SrNi2RhGa4 (No. 166)
functional: r2SCAN
hyperbolic bandwidth: 0.00 eV
mean imaginary dielectric constant ε₂ due to interband transitions at wavelengths of 800 to 2500 nm: 28

La2Pd3GaSi4 (No. 115)
functional: r2SCAN
mean atoms-in-molecules (AIM) charge on La: 1.55 e
mean atoms-in-molecules (AIM) charge on Pd: -1.08 e
mean atoms-in-molecules (AIM) charge on Ga: 0.04 e
mean atoms-in-molecules (AIM) charge on Si: 0.03 e